{"compound": "SiN2", "space_group": "#205", "system": "As(Si) center, 1 in 8", "method": "HSE06", "substitution energy [eV]": 6.38}
{"compound": "HgSe", "space_group": "#136", "system": "In(Hg) center, 1 in 16", "method": "r2SCAN+D4", "remark": "doubtful", "substitution energy [eV]": -0.53}